First-principles data

Compound  Space group  System  Theory  Mean distance to the nearest neighbour [Å]  Distance between the film's outermost nuclei [Å]  Shortest distance between two atoms [Å]
Y3Sc7  C2/m  (100)-oriented surface, t_film = 8.3 Å  DFT (r2SCAN)  3.280  6.672  3.202
SrScPd2Al  I-4m2  (100)-oriented surface, t_film = 8.5 Å  DFT (r2SCAN)  2.675  6.556  2.481
Co3PdNi2  P4/mmm  (110) surface, 7.1 Å film  DFT (r2SCAN)  2.443  5.889  2.388
calcium metagermanate (CaGeO3)  R-3  (11-20)-oriented surface, t_film = 5.2 Å  DFT (r2SCAN)  1.908  4.592  1.763